Computed values

Q: What does r²SCAN+rVV10 shifted to the HSE06 gap give for MnS2 (manganese sulfide) (space group C2/m, no. 12)?
A: The calculated blueshift of the absorption onset from the bandgap is 0.38 eV, the E_onset (direct absorption, α = 10/μm) is 1.51 eV, the optical absorption coefficient for vertical transitions at a wavelength of 589 nm is 24 per μm and the ideal PCE at 0.5 μm absorber thickness (direct transitions only) is 19.4 %.

Task: estimate the r²SCAN+rVV10 shifted to the HSE06 gap result for CsAlTe3 (space group P21/c).
Answer: calculated blueshift of the absorption onset from the bandgap 0.30 eV, E_onset (direct absorption, α = 10/μm) 2.61 eV, optical absorption coefficient for vertical transitions at a wavelength of 589 nm 0.00 per μm and ideal PCE at 0.5 μm absorber thickness (direct transitions only) 13.9 %

Q: What does r²SCAN+U+rVV10 shifted to the HSE06 gap give for Fe2PdI8 (iron palladium iodide) (space group C2/m, no. 12)?
A: The calculated blueshift of the absorption onset from the bandgap is 0.07 eV, the E_onset (direct absorption, α = 10/μm) is 2.18 eV, the optical absorption coefficient for vertical transitions at a wavelength of 589 nm is 5.8 per μm and the ideal PCE at 0.5 μm absorber thickness (direct transitions only) is 24.3 %.

Q: What does r²SCAN shifted to the HSE06 gap give for Rb3Bi2PaO9 (rubidium bismuth protactinium oxide) (space group P-3m1, no. 164)?
A: The calculated blueshift of the absorption onset from the bandgap is 0.05 eV, the E_onset (direct absorption, α = 10/μm) is 2.33 eV, the optical absorption coefficient for vertical transitions at a wavelength of 589 nm is 7.6 per μm and the ideal PCE at 0.5 μm absorber thickness (direct transitions only) is 28.8 %.

Q: What does r²SCAN shifted to the HSE06 gap give for CaMg2MnSe4 (calcium magnesium manganese selenide) (space group I4/mmm, no. 139)?
A: The calculated blueshift of the absorption onset from the bandgap is 0.63 eV, the E_onset (direct absorption, α = 10/μm) is 3.32 eV, the optical absorption coefficient for vertical transitions at a wavelength of 589 nm is 0.00 per μm and the ideal PCE at 0.5 μm absorber thickness (direct transitions only) is 4.9 %.

Q: What does r²SCAN+rVV10 shifted to the HSE06 gap give for Na2Ga3Sb3 (sodium gallium antimonide) (space group Pnma, no. 62)?
A: The calculated blueshift of the absorption onset from the bandgap is 0.31 eV, the E_onset (direct absorption, α = 10/μm) is 1.79 eV, the optical absorption coefficient for vertical transitions at a wavelength of 589 nm is 26 per μm and the ideal PCE at 0.5 μm absorber thickness (direct transitions only) is 21.5 %.

Task: estimate the r²SCAN+rVV10 shifted to the HSE06 gap result for As2 Ba6 Bi1 P1 (space group P21/c, no. 14).
Answer: calculated blueshift of the absorption onset from the bandgap 0.27 eV, E_onset (direct absorption, α = 10/μm) 1.92 eV, optical absorption coefficient for vertical transitions at a wavelength of 589 nm 16 per μm and ideal PCE at 0.5 μm absorber thickness (direct transitions only) 25.2 %

Task: estimate the r²SCAN+rVV10 shifted to the HSE06 gap result for LiTlNpSe3 (lithium thallium neptunium selenide) (space group Cmcm, no. 63).
Answer: calculated blueshift of the absorption onset from the bandgap 0.59 eV, E_onset (direct absorption, α = 10/μm) 2.65 eV, optical absorption coefficient for vertical transitions at a wavelength of 589 nm 1.3 per μm and ideal PCE at 0.5 μm absorber thickness (direct transitions only) 14.2 %

Task: estimate the r²SCAN+rVV10 shifted to the HSE06 gap result for SrTeS3 (space group Pna21).
Answer: calculated blueshift of the absorption onset from the bandgap 0.08 eV, E_onset (direct absorption, α = 10/μm) 2.66 eV, optical absorption coefficient for vertical transitions at a wavelength of 589 nm 1.1 per μm and ideal PCE at 0.5 μm absorber thickness (direct transitions only) 20.2 %

Q: What does r²SCAN shifted to the HSE06 gap give for Rb2MgPu3O12 (rubidium magnesium plutonium oxide) (space group R-3m, no. 166)?
A: The calculated blueshift of the absorption onset from the bandgap is 0.03 eV, the E_onset (direct absorption, α = 10/μm) is 2.70 eV, the optical absorption coefficient for vertical transitions at a wavelength of 589 nm is 0.00 per μm and the ideal PCE at 0.5 μm absorber thickness (direct transitions only) is 8.3 %.

Task: estimate the r²SCAN+rVV10 shifted to the HSE06 gap result for Cs2Ag2PaTe4 (space group C222).
Answer: calculated blueshift of the absorption onset from the bandgap 0.60 eV, E_onset (direct absorption, α = 10/μm) 3.31 eV, optical absorption coefficient for vertical transitions at a wavelength of 589 nm 0.00 per μm and ideal PCE at 0.5 μm absorber thickness (direct transitions only) 4.4 %

Q: What does r²SCAN+rVV10 shifted to the HSE06 gap give for P1 S1 Se3 Y1 (space group P-1, no. 2)?
A: The calculated blueshift of the absorption onset from the bandgap is 0.12 eV, the E_onset (direct absorption, α = 10/μm) is 3.14 eV, the optical absorption coefficient for vertical transitions at a wavelength of 589 nm is 0.00 per μm and the ideal PCE at 0.5 μm absorber thickness (direct transitions only) is 14.8 %.

Task: estimate the r²SCAN+rVV10 shifted to the HSE06 gap result for Cd4 Se6 Si1 (space group Cc, no. 9).
Answer: calculated blueshift of the absorption onset from the bandgap 0.21 eV, E_onset (direct absorption, α = 10/μm) 3.53 eV, optical absorption coefficient for vertical transitions at a wavelength of 589 nm 2.5 per μm and ideal PCE at 0.5 μm absorber thickness (direct transitions only) 21.0 %

Task: estimate the r²SCAN shifted to the HSE06 gap result for La1 N2 Pa1 Se1 (space group I4mm, no. 107).
Answer: calculated blueshift of the absorption onset from the bandgap 0.21 eV, E_onset (direct absorption, α = 10/μm) 3.06 eV, optical absorption coefficient for vertical transitions at a wavelength of 589 nm 0.00 per μm and ideal PCE at 0.5 μm absorber thickness (direct transitions only) 8.9 %

Task: estimate the r²SCAN+rVV10 shifted to the HSE06 gap result for Cd3 In2 S3 Se3 (space group R3, no. 146).
Answer: calculated blueshift of the absorption onset from the bandgap 0.05 eV, E_onset (direct absorption, α = 10/μm) 3.48 eV, optical absorption coefficient for vertical transitions at a wavelength of 589 nm 2.7 per μm and ideal PCE at 0.5 μm absorber thickness (direct transitions only) 23.5 %

Task: estimate the r²SCAN+rVV10 shifted to the HSE06 gap result for Cs2AgVS4 (cesium silver vanadium sulfide) (space group Fddd, no. 70).
Answer: calculated blueshift of the absorption onset from the bandgap 0.20 eV, E_onset (direct absorption, α = 10/μm) 2.77 eV, optical absorption coefficient for vertical transitions at a wavelength of 589 nm 0.00 per μm and ideal PCE at 0.5 μm absorber thickness (direct transitions only) 9.5 %